DFT results

r2SCAN+rVV10 gives the band of the rock of SiH3 bonded to O (mixed with the skeletal bend at SiH3 bonded to O; 2 modes per cell) at the reacting site after the step O-H* + SiH3(NiPr2) → O-SiH3* + HNiPr2 on OH-terminated amorphous InGaZnO₄ (6.9 OH nm⁻²) (1.2 nm² cell) (remark: such values missed their lab check in r2SCAN+rVV10; one small patch, and a learned potential made the glass; the product may have lower forms) a harmonic wavenumber (intensity-weighted mean) of 731 cm-1 and a harmonic wavenumber with D in place of H of 565 cm-1.

transition-state theory on rev-vdW-DF2//r2SCAN+rVV10 gives the reaction O-Ni(iPr-amd)* + N2H4 → O-Ni(NHNH2)* + HiPr-amd (co-reactant's ligand exchange; following O-H* + Ni(iPr-amd)2 → O-Ni(iPr-amd)* + HiPr-amd; the grafted Ni is bonded to one O and one OH of the surface; iPr-amd = N,N'-diisopropylacetamidinato) on silanol-terminated SiO₂(101) in the α-cristobalite structure, α_OH = 4.9 OH/nm² (single silanols only) (1.63 nm² cell) (remark: r2SCAN+rVV10 missed its lab check on barriers; a higher saddle may lie on the way; a spin crossing wasn't calculated; the products lie above the transition state; the reference surface isn't in its lowest form; the reference surface relaxed to a lower form; the surface rearranged as it relaxed) a log10 of the rate constant of crossing the barrier in s⁻¹ (from the adsorbed state, 100 °C) of 3.6, a log10 of the rate constant of crossing the barrier in s⁻¹ (from the adsorbed state, 200 °C) of 5.5, a log10 of the rate constant of crossing the barrier in s⁻¹ (from the adsorbed state, 300 °C) of 6.8 and a log10 of the rate constant of crossing the barrier in s⁻¹ (from the adsorbed state, 400 °C) of 7.8.

r2SCAN+rVV10 gives Re adatom on free-standing 1L 1H-MoTe₂ with one V_Mo point defect (at the transition state for passing through) a deformation energy of the sheet of 3.57 eV.

rev-vdW-DF2//r2SCAN+rVV10 predicts that the etch step *AuF + *F → AuF2(g) (the Au is an adatom, and takes F from the terrace) on Au(111) with 0.9×10¹⁴ F/cm² on its terrace (1.16 nm² cell) (remark: not checked against measurements; its electronic state is in doubt; the open-shell product is less sure) has a reaction energy (to the separated products) of 1.97 eV and a desorption energy of the gaseous product of 2.44 eV.